triclinic CuYNa$_2$I$_5$Br (space group P1, #1) by DFT (PBEsol) (remark: doubtful) → mean electron effective mass 1.32 electron masses
CaLaAsTe (space group R3m) by DFT (PBEsol) (remark: doubtful) → mean electronic relative permittivity 10.52, long-wavelength refractive index (mean over directions) 3.244
rhombohedral LuBaB$_2$O$_6$ (space group R$\bar{3}$, #148) by SevenNet-0 (machine-learned potential) → lowest optical phonon at the zone centre (negative if imaginary) 59.26 cm⁻¹
hexagonal Mo$_3$AsP$_2$ (space group P$\bar{6}$m2, #187), lattice fixed to that of Ta$_3$AsP$_2$ by DFT (PBEsol) → resistivity times mean free path, ρλ (along c) 9.908 10⁻¹⁶ Ω m²
trigonal Na$_2$K$_3$RbSb$_2$ (space group P3m1, #156) by LC-ωPBE → theoretical smallest direct gap 4.921 eV, shear modulus (Hill average) 10.99 GPa, Young's modulus (Hill average) 27.05 GPa, elastic constant C11 36.28 GPa, elastic constant C12 10.23 GPa, elastic constant C13 7.44 GPa
PbZn3S3Te (space group P3m1) by r2SCAN meta-GGA → formation energy -0.67 eV per atom
cubic perovskite FeCaO$_3$, lattice fixed to that of SrFeO$_3$ by DFT-LDA → net magnetic moment 0.68 μB per atom
monoclinic NaCP (space group Cc, #9) by PET-OMat-S (machine-learned potential) → shear modulus (Hill average) 3.94 GPa, Young's modulus (Hill average) 10.19 GPa, highest zone-centre vibration of the computed cell 1203 cm⁻¹, Poisson's ratio (Hill average) 0.293, longitudinal speed of sound in a polycrystal 2.943 km/s, transverse speed of sound in a polycrystal 1.593 km/s
rhombohedral V$_2$MoC$_2$ (space group R$\bar{3}$m, #166) by HSE06 hybrid DFT → density of states within about 0.2 eV of the Fermi level 0.536 states/eV per atom
tetragonal Co$_2$NbSi$_2$ (space group I4/mmm, #139) by r2SCAN meta-GGA → volume 12.6 Å³ per atom
tetragonal Al$_2$TlMn (space group I4/mmm, #139) by DFT (PBEsol) (remark: not the ground state) → longitudinal speed of sound in a polycrystal 3.805 km/s, transverse speed of sound in a polycrystal 1.873 km/s, elastic Debye temperature 246.4 K
Cd5MgSe4Te2 (space group P3m1) by r2SCAN meta-GGA → density 5.253 g/cm³, mean distance to the nearest neighbour 2.678 Å, lattice constant a 4.422 Å, lattice constant c 21.61 Å, mean distance from the Mg site to its 4 nearest neighbours 2.628 Å
cubic In$_2$Pd (space group Fm$\bar{3}$m, #225) by DFT (PBEsol) (remark: without LO-TO splitting) → highest zone-center phonon frequency 154 cm⁻¹
tetragonal GaRhSr (space group P4/nmm, #129), under biaxial strain of +1.5% in the (001) plane by HISS → lowest optical phonon at the zone centre (negative if imaginary) 92.27 cm⁻¹
Nb2WTiSi4 (space group Pmm2, No. 25) by HSE06 hybrid DFT → formation energy -0.34 eV per atom
tetragonal Mn$_3$Nb$_2$V (space group P4/mmm, #123) by PET-OMat-S (machine-learned potential) → formation energy -0.16 eV per atom
rhombohedral AlCo$_3$Ti$_2$ (space group R$\bar{3}$m, #166) by PET-OMat-S (machine-learned potential) (remark: without LO-TO splitting) → highest zone-center phonon frequency 508 cm⁻¹
tetragonal Cu$_3$Ru (space group I4/mmm, #139) by PET-MAD-S 1.6 (machine-learned potential) → formation energy 0.25 eV per atom
orthorhombic In$_4$PSb$_3$ (space group Amm2, #38) by DFT (PBEsol) → lowest optical phonon at the zone centre (negative if imaginary) 27.50 cm⁻¹, mean lattice thermal conductivity at 300 K 7.438 W/(m K), mean lattice thermal conductivity at 300 K with a single isotope of each element 7.463 W/(m K)
LiAgO2 (space group C2/c) by r2SCAN meta-GGA → hole mass (harmonic mean over directions) 1.709 m_e
orthorhombic W$_2$TaCN$_2$ (space group Amm2, #38) by DFT (PBEsol) → volume 10.3 Å³ per atom
HgZnTe2 (space group I-42d), at 1.5 GPa by PET-OMAD-S (machine-learned potential) → volume 30.1 Å³ per atom
trigonal SnRu$_3$Hf$_2$ (space group P$\bar{3}$m1, #164) by DFT (PBEsol) (remark: doubtful: the gap is so narrow that the bands may be inverted) → mean electron effective mass 0.25 electron masses
tetragonal Cd$_2$SiGeP$_4$ (space group I$\bar{4}$, #82) by DFT (PBEsol) → static dielectric constant 14.2